tetragonal (P42/nmc) Hf0.5Zr0.5O2 with Sm on 6.25% of the cation sites and compensating vacancies on 1.56% of the O sites (stress-free, one quasi-random Hf15Zr15Sm2O63 cell) was studied in r²SCAN+rVV10 (remark: the tetragonal cell is distorted, and is tetragonal only on average), where its mean Bader charge of Sm equals 2.22 e, its mean Bader charge of Hf equals 2.73 e, its mean Bader charge of Zr equals 2.70 e and its mean Bader charge of O equals -1.36 e.
Within r²SCAN+rVV10, t-HfO2:Sm (P42/nmc) with 6.25% Sm on the cation sublattice and 1.56% charge-compensating V_O on the O sublattice (σ = 0, single SQS configuration, Hf30Sm2O63) (remark: the tetragonal cell is distorted, and is tetragonal only on average) is found to have a mean Bader charge of Sm of 2.22 e, a mean Bader charge of Hf of 2.74 e and a mean Bader charge of O of -1.37 e.